Simulation summary

IrGe<sub>4</sub>(0001) on rhombohedral molybdenum disulfide (0001)
functional: r2SCAN+rVV10
remark: this method failed a lab check: work of separation
separation work: 0.46 J/m^2

Nb<sub>2</sub>Se<sub>3</sub>(10-1) on palladium silicide (10-10)
functional: r2SCAN+rVV10
separation work: 0.96 J/m^2
shortest interfacial contact distance: 2.48 Å
interfacial contact potential: 0.16 eV

tantalum diantimonide (10-1) on copper(II) sulfide (0001)
functional: r2SCAN+rVV10
separation work: 0.53 J/m^2
shortest interfacial contact distance: 2.58 Å
interfacial contact potential: -0.75 eV

RuAl(110) on LiAlO2(100) (γ-LiAlO2 structure)
functional: r2SCAN+rVV10
remark: this method failed a lab check: a work of adhesion's change between two substrates
ideal work of separation (W<sub>sep</sub>): 0.99 J/m^2
min(W<sub>sep</sub>, 2γ_metal): 0.99 J/m^2
wetting angle: 129 deg

P63mc GaN(0001)A on F-43m BP(111)B
functional: r2SCAN+rVV10
separation work: 4.55 J/m^2
shortest interfacial contact distance: 1.69 Å
interfacial dipole shift: -1.67 eV

tellurium dioxide (110) on strontium germanate (10-1)
functional: r2SCAN+rVV10
separation work: 0.80 J/m^2
interfacial dipole shift: -0.91 eV

P6222 NbGe2(0001) on I-42d SiO2(101)
functional: r2SCAN+rVV10
remark: this method failed a lab check: work of separation
separation work: 0.98 J/m^2

copper(111) deposited on rutile-structured titanium dioxide (100)
functional: r2SCAN+rVV10
remark: this method failed a lab check: a work of adhesion's change between two substrates
ideal work of separation (W<sub>sep</sub>): 0.77 J/m^2
min(W<sub>sep</sub>, 2γ_metal): 0.77 J/m^2
wetting angle: 126 deg